Computed values

compound & system & theory & remark & Sn 3d initial-state CLS (binding-energy scale, perfect-crystal reference) of one atom at a distance of 4.8 Å from the defect centre [eV] \\
\hline
alpha-SnO & nearest-neighbor K(Sn)–F(O) pair, net charge 0 e & r2SCAN & such values missed their lab check, which had only other elements & -0.23 \\